We ran DD-PBE0 on fluorine incorporated in place of oxygen in the amorphous InGaZnO4 network (O site, originally CN = 3 with r(O–Ga) = 1.84, 1.88 Å and r(O–Zn) = 2.03 Å) (remark: a learned potential made the glass; not checked against measurements; one site in one model; includes a lasting rearrangement of the glass) and found that its Fermi level, counted upwards from the conduction band minimum, at which the ion takes two electrons and parts into a neutral O vacancy and a distant ion (charge +1) is 0.01 eV.
When the reaction Rh(CH2CHCH2)3* → Rh(CH2CHCH2)2* + CH2CHCH2* on Rh(111) precovered with 1.9 CH2CHCH2 per nm² (1.57 nm² cell) is calculated with harmonic transition-state theory on RPBE//rev-vdW-DF2 (remark: the barrier may be far too high, as the path may not begin at the reactant's lowest pose; DFT didn't follow the whole path; may be too fast, as any rise to the separated fragments isn't counted; the reactant is unbound in this method, so this means little), the log10 of the forward rate constant in s⁻¹ (200 °C) is 10.4, the log10 of the forward rate constant in s⁻¹ (300 °C) is 10.9 and the log10 of the forward rate constant in s⁻¹ (400 °C) is 11.2.